Computed values

MS-PBEl gives the neutral Fe vacancy in TiFeCoGa [F$\bar{4}$3m, No. 216] (32-atom simulation cell, with respect to the elemental phases) (remark: doubtful: it includes the strain energy of another functional's geometry) a formation energy E$_{f}$ of 1.3 eV.
PET-OMAD-S (machine-learned potential) predicts that the neutral C interstitial in ScHfZr$_{2}$N$_{4}$ [P2/m, No. 10] (32-atom simulation cell, with respect to the elemental phases) has a formation energy E$_{f}$ of 4.8 eV.
MACE-MPA-0 (machine-learned potential) gives a neutral In vacancy in InAl3P3As [C2] (48-atom cell, from the pure elements) a formation energy E$_{f}$ of 2.0 eV.
DFT-HSE06 gives the neutral H interstitial in Ca$_{4}$ZnSn$_{2}$ [R$\bar{3}$m, No. 166] (28-atom simulation cell, with respect to the elemental phases) (remark: doubtful: it includes the strain energy of another functional's geometry) a formation energy E$_{f}$ of 0.4 eV.